Calculated properties

α-cristobalite SiO2(101) with 4.9 single silanols per nm², band of the torsion of OH bonded to Si (mixed with the bend of OH bonded to Hf; the lower in wavenumber of 2 such; one mode per cell) at the reacting site after the step Hf-O-H* + InMe3 → Hf-O-InMe2* + CH4 (earlier: HfCl4 binds at O-H and loses Cl as HCl, then H2O replaces the grafted group's Cl with OH, releasing HCl (three times)), 1.6 nm² cell / rev-vdW-DF2 (remark: not checked against measurements; the product may have lower forms) / surface-normal component of the infrared intensity per cell: 14 km/mol
cubic GaP, Hg on the Ga site (Hg_Ga), charge state -1 / r2SCAN (remark: such values missed their lab check, which had only other elements; one k-point can split like atoms by about 0.3 eV) / initial-state P 2p core-level binding-energy shift relative to the perfect crystal, averaged over 4 atoms 2.5 Å from the defect center: -0.58 eV / initial-state Ga 2p core-level binding-energy shift relative to the perfect crystal, averaged over 12 atoms 3.9 Å from the defect center: -0.37 eV
amorphous HfO2 bearing 6.7 OH groups per square nanometer, surface Hf atom (bonded to 6 O, and to I of the adsorbate; 3.2 Å below the adsorbate-free surface's top heavy atom) beside reacted SiI4 (split into I3Si (on O) and I (on Hf)), coverage 0.84 × 10¹⁴ cm⁻² / HSE06 ΔSCF on r2SCAN+rVV10 geometries (remark: its lab check passed, but had no case like this; one small patch, and a learned potential made the glass; its calibration, in a metal, may not carry over; other products may be lower; less sure for a transition metal in a compound) / Hf 4f7/2 BE (vs. E_vac of the adsorbate-free surface, one-point calibration to experiment): 20.83 eV
bare GaN(10-10), Xe atom (bonded to 2 F) of intact adsorbed XeF2, coverage 1.01 per nm² / r2SCAN ΔSCF on r2SCAN+rVV10 geometries (remark: not checked against measurements; at best metastable, as a reacted form is lower; less sure, as electrons probably drifted into a level that the hole pulls down) / ΔEB(Xe 3d5/2) relative to Xe bound to 2 F in XeF2(g): -3.88 eV / electronic relaxation part of the xenon 3d5/2 XPS shift, referenced to Xe attached to 2 F in XeF2 vapour: -3.99 eV
TiN(100) surface without adsorbates, reaction Ta(NtBu)(NEt2)3 → Ta(NtBu)(NEt2)2* + NEt2* (dissociative adsorption), 1.16 nm² supercell / r2SCAN+rVV10 (remark: crowded by its periodic images) / ZPE correction to the activation barrier, relative to the adsorbed state: -0.04 eV / zero-point energy correction to the transition-state energy relative to the separated reactants: -0.04 eV
freestanding (111)-oriented Hf0.5Zr0.5O2 thin film 6 cation layers thick, cut from the ferroelectric orthorhombic Pca2_1 phase, polar axis c, Hf and Zr in alternate planes, with 1 × (OH⁻ added on the positive face and H⁺ added on the negative face), doped with 2 La for Hf and 1 O vacancy per 45 Å² cell, dopants in the outermost cation layer at the polarization's positive face / r2SCAN+rVV10 (remark: not checked against measurements; sensitive to the arrangement of H; the k-mesh can miss a band edge) / IP of the P+ surface: 5.61 eV / ionization potential of the negatively polarized surface: 6.28 eV / χ (P⁺ surface): 1.23 eV / electron affinity E_vac − EC on the side with negative bound polarization charge: 1.90 eV / calculated bandgap (counting any surface states): 4.38 eV
reaction Mo((CH3)3CN)2(N(CH3)2)2* → Mo((CH3)3CN)2(CH3NCH2)(N(CH3)2)* + H* on Si-terminated Mo5Si3(110) / RPBE//rev-vdW-DF2 (remark: this method puts whole depositions too far uphill) / ΔE of reaction with adsorbates at infinite separation: 1.29 eV
antipolar orthorhombic (Pbca) HfO2 with Sc on 6.25% of the cation sites and compensating vacancies on 1.56% of the O sites, clamped to the polar phase's (001) plane at +3% biaxial strain, in its own lowest orientation, one quasi-random Hf30Sc2O63 cell / r2SCAN (remark: not checked against measurements) / short lattice constant of the pseudocubic cell: 4.898 angstrom / intermediate pseudocubic lattice constant: 5.181 angstrom / largest pseudocubic lattice parameter: 5.397 angstrom
aqueous-phase scission of the hafnium–oxygen bond in Hf(OH)F2-OHf(OH)3 (a molecular model for HfO2) by HCl, route starting with metal binding of the new group, in 1 M pre-associated etchant with 3 extra explicit solvent waters / LC-ωPBE-D3(BJ)/SMD//B3LYP-D4 (remark: this method missed its lab check; includes the metal's uptake of water; the metal may hold too few waters; forms with a further bridge, which can be much lower, were left out) / Gibbs free energy of the reactant complex relative to the separated reactants at 25 °C: -117.8 kJ mol⁻¹ / free energy of the Hf–Cl bond-forming transition state TS1 relative to the isolated reactants at 25 °C: -104.1 kJ mol⁻¹ / Gibbs free energy of the intermediate (bond intact, new non-water ligand on the metal) relative to the separated reactants at 25 °C: -159.0 kJ mol⁻¹ / relative free energy of TS2 at 25 °C (Hf-O cleavage, separated reactants taken as zero): -90.8 kJ mol⁻¹ / G_rel of the product complex (25 °C, reference: infinitely separated reactants): -111.9 kJ mol⁻¹
CHCHC on the (101) face of Al/Cu-terminated θ-CuAl2 / r2SCAN+rVV10//rev-vdW-DF2 (remark: the same calculation in rev-vdW-DF2 missed its lab check) / formation energy referenced to gas-phase CH4 and H2: 4.49 eV
lone Pd adatom at a step of V(110) whose edge runs along a close-packed row / transition-state theory on r2SCAN+rVV10 with PBEsol's prefactor (remark: this method missed its lab check on barriers; the prefactor is assumed, and may be tenfold off) / Γex per path for step descent at 25 °C: 1.4e+08 s⁻¹ / Γex per path for step descent at 100 °C: 9.3e+08 s⁻¹ / Γex per path for step descent at 250 °C: 8e+09 s⁻¹ / Γex per path for step descent at 400 °C: 2.6e+10 s⁻¹
thermal ALD of Rh on Rh(211) from [RhCl(PF3)2]2, then N2H4, doses: 10 Pa for 2 s then 100 Pa for 10 s, with 5 s purges / a mean-field microkinetic model on RPBE//rev-vdW-DF2 (worse than guessing on published processes) (remark: this model missed its lab check; every site acts as a step edge in the model; near this end, growth may be false, as it's under a layer whose volatility is assumed) / minimum temperature of the ALD window, scanned from 50 to 400 °C: 50 °C
A-La2O3, Ni on the La site (Ni_La), charge +1, spin 2, about Cs symmetry, nucleus: O with 1 Ni at 1.93 Å and 3 La at 2.35 Å, 1.93 Å from the atom with the most spin / HSE06 (remark: a lower, rearranged state exists) / site-projected net spin of p character (PAW sphere): 0.141 electrons
Ge(100)-(2×1), with one H on each dimer atom, C atom (in C4H12NSi; bonded to 3 H and C; one of 2 alike) of the adsorbed product of the step Ge-H* + SiH2(NEt2)2 → Ge-SiH2(NEt2)* + HNEt2, coverage 0.78 per nm² / PBEsol ΔSCF on r2SCAN+rVV10 geometries (remark: its lab check passed, but had no case like this; the product may have lower forms) / C 1s BE (vs. E_vac of the adsorbate-free surface, one-point calibration to experiment): 289.49 eV
β-Si3N4(10-10) functionalized with NH2 at 4.5/nm² and NH at 4.5/nm², gain peak (mostly the twist of NH2 bonded to Hf and Si) in the infrared difference spectrum (after less before, reacting groups only, field normal to the surface, 20 cm-1 line width) of the step N-H* + HfCl4 → N-HfCl3* + HCl, 1.3 nm² surface cell / r2SCAN+rVV10 (remark: not checked against measurements; the product may have lower forms) / ΔIIR gained per cell (equal-height single line): 26 km/mol
amorphous In-Ga-O with In:Ga = 3:1, O atom (bonded to 4 In at 2.10 to 2.23 Å), sample 8, generated by quenching, no defect introduced / LAK on r2SCAN geometries (remark: such values missed their lab check; a learned potential made the glass) / oxygen-17 quadrupolar coupling C_Q: -2.50 MHz
hydroxylated (0001) surface of α-Al2O3 (15.3 bridging OH per nm²) after OH-to-Br exchange of 10.2 per nm², 1.37 nm² supercell / rev-vdW-DF2//r2SCAN+rVV10 (remark: a rebuilt layer, which a real surface needn't reach) / modification-induced vacuum level shift, measured against the potential deep inside the slab: 2.87 eV
cubic diamond (C), Ba on a lattice site (Ba_C), 1 × 10^20 defects per cm^3, each with charge +2 and 2 unpaired electrons, no phonon scattering by free carriers / HSE06 (partly with r2SCAN force constants) + T-matrix and Boltzmann transport (remark: the same calculation in r2SCAN missed its lab check on dopants that give free carriers; leaves out scattering by the defect's spin or reorientation; from a small supercell, whose images affect the defect strongly) / defect contribution to the mean phonon scattering rate at 4 THz: 710 ns⁻¹ / defect contribution to the mean phonon scattering rate at 6 THz: 67 ns⁻¹ / defect contribution to the mean phonon scattering rate at 8 THz: 40 ns⁻¹ / defect contribution to the mean phonon scattering rate at 12 THz: 69 ns⁻¹ / defect contribution to the mean phonon scattering rate at 16 THz: 160 ns⁻¹ / defect contribution to the mean phonon scattering rate at 24 THz: 160 ns⁻¹
TaP (I41md), free-standing 1.2 nm diameter [100] nanowire, longitudinal transport at 300 K, one 24-atom Ta12P12 unit per period / PBEsol on rescaled r2SCAN geometries (remark: not checked against measurements; functionals differ widely on its moments; another spin state competes) / ballistic conductance Gb with EF shifted by -0.2 eV: 4.03 G₀
hydrolysis of the Si–O bond in the SiO2 cluster model Si(OH)3-OSi(OH)2F by H2O in aqueous solution, in neat water with 3 additional explicit waters, associative route / ωB97M-V/C-PCM//B3LYP-D4 (remark: this method missed its lab check) / Gibbs free energy barrier at 25 °C (largest rise from the reactants or any preceding minimum): 86.8 kJ mol⁻¹ / log10(k_Eyring/s⁻¹) per bond at 25 °C in pure water: -2.4
a C dangling bond (backed by three Si, a C adatom on the hollow site) near the interface of SiO2 on the polar faces of 4H-SiC (model 4), 0.5 Å into the amorphous SiO2 from interface 1, the Si face, (0001), of 4H-SiC against SiO2, total charge 0, reaction: C• + H2 → C-H + H / HISS (remark: one path at one site in one model; the same calculation in HSE06 missed its lab check) / ΔE_rxn (separated reactants → separated products): -0.16 eV
surface reaction NH3(ads) → NH2(ads) + H(ads) on Cp-covered Ir(111) (1.9 Cp nm⁻²), supercell area of 1.61 nm² / r2SCAN+rVV10//rev-vdW-DF2 (remark: the same calculation in rev-vdW-DF2 missed its lab check on clean surfaces' barriers; the layer has a lower arrangement that the search missed; the clean surface's cell may differ in width) / change in apparent activation energy relative to the clean surface, both measured from the gas phase: 0.18 eV
Sc(N(CH3)2)3 adsorbed on Al/Sc-terminated Al3Sc(111) precovered with 3.4 CH3CH(CH2)CH3 per nm², supercell area of 2.03 nm² / rev-vdW-DF2 / total net Bader charge summed over the adsorbate atoms: 0.01 e / Δφ on adsorption: 0.31 eV / upper end of the adsorbate's harmonic vibrational spectrum: 2982 cm-1
amorphous In-Ga-Zn oxide (In:Ga:Zn = 5:1:6), O atom (bonded to 1 In and 3 Zn at 1.96 to 2.14 Å), defect-free, quenched sample 7 / r2SCAN with semicore states (remark: such values missed their lab check; a learned potential made the glass) / oxygen-17 quadrupolar coupling C_Q: 2.65 MHz
gas-phase oxidative addition of SiHCl3 to NiCl2 to form NiH(SiCl3)Cl2 / ωB97M-V//ωB97X-D3(BJ) / κ_Eck (highest-energy TS, triplet channel, 100 °C): 1 / κ_Eck (highest-energy TS, triplet channel, 200 °C): 1 / κ_Eck (highest-energy TS, triplet channel, 300 °C): 1 / κ_Eck (highest-energy TS, triplet channel, 400 °C): 1
fluorine-terminated m-HfO2(-111) with a F surface density of 18.3 nm⁻², reaction Hf* + 4 F* + 2 CH3COOH(g) → Hf vacancy + HfF2(CH3COO)2(g) + 2 HF(g) at a top Hf atom (originally bonded to 6 F; already out on the surface, 6.3 Å from its lattice site), rebuilt surface geometry, in-plane cell area 1.31 nm² / RPBE//r2SCAN+rVV10 (remark: r2SCAN+rVV10 missed its lab check on which materials etch; the surface has many rebuilt forms, and lower ones may exist; the surface is metastable, as it has a lower form) / overall reaction energy per removed atom: 1.50 eV
Ti2CN (I41/amd), Be diffusing by the vacancy mechanism, atomically ordered alloy, impurity substituting for titanium and paired with a vacant titanium site / RPBE on r2SCAN geometries (remark: the same calculation in r2SCAN missed its lab check; diffusion in real samples may be far faster) / activation energy of diffusion with equilibrium vacancies, referenced to bulk Ti: 8.35 eV
antiferrodistortive SrTiO3, Mo on the Ti site (Mo_Ti), overall spin moment 0 μB when the defect charge is +2, 1 μB when it is +1 / HSE06 + one-dimensional multiphonon theory (remark: the carrier changes its orbital on the way; depends on the cell's size; may include a distortion of the host itself; from an extrapolated curve; such values missed their lab check badly, and real capture can be far faster) / σn(T = 300 K) for direct multiphonon capture of an electron at a defect of charge +2: 1.8e-14 cm² / σn(T = 150 K) for direct multiphonon capture of an electron at a defect of charge +2: 3.3e-14 cm² / σn(T = 450 K) for direct multiphonon capture of an electron at a defect of charge +2: 1.3e-14 cm² / Cn (300 K, direct multiphonon capture, defect charge q = +2 before capture): 2.1e-07 cm³/s / thermal activation energy of σn near 300 K, electron capture at q = +2: -0.02 eV
baddeleyite (ZrO2), Ge–Si defect pair (Ge_Zr–Si_Zr), charge +1, spin 1/2, about C1 symmetry, nucleus: Zr with 7 O at 2.00 to 2.44 Å, 2.12 Å from the atom with the most spin / HSE06 / CQ(⁹¹Zr): 40.6 MHz / EFG asymmetry (Vxx − Vyy)/Vzz: 0.37 / ∫(ρ↑ − ρ↓) dV over the atom's Voronoi cell: -0.015 electrons / s-orbital spin population in the atom's PAW sphere: -0.003 electrons / site-projected net spin of p character (PAW sphere): -0.001 electrons / integrated d spin density inside the atomic PAW sphere: -0.010 electrons
amorphous MgAl2O4, reaction Mg-O + HF → Mg-F + H-O of one molecule with one Mg-O bond, at one 2.32 Å bond picked as typical, with the attacked Mg bonded to 6 O, and the leaving O to 2 Al and 2 Mg at angles of 84°, 91° and 134° to the bond, before the molecule comes / r2SCAN+rVV10 (remark: a learned potential made the glass) / Bader charge on the attacked Mg atom: 1.70 e / q_Bader(leaving O): -1.68 e
reaction Ru(C6H6)(tmm)* + O* → Ru(CH2C(CH)CH2)(C6H6)* + OH* on Ru(0001) precovered with 10.1 O per nm², 1.59 nm² cell, tmm: trimethylenemethane / RPBE//rev-vdW-DF2 / ETS − EIS, with the reactants adsorbed separately as the initial state: 1.34 eV
Ag diffusion along the coincidence interface of Cu(111) with two sheets of graphene, graphene strained by -1.5% and -1.5% to fit a 12:13 surface-cell match at 16.1° rotation / r2SCAN+rVV10 (remark: the same calculation in r2SCAN missed its lab check; an idealized interface) / energy of substitutional Ag relative to the lowest-energy Ag configuration there: 0.00 eV / relative energy of the substitutional Ag–vacancy pair on Cu sites, referenced to the most stable Ag state there: 0.80 eV / energy of interstitial or interstitialcy Ag above the most favourable Ag configuration there: 0.92 eV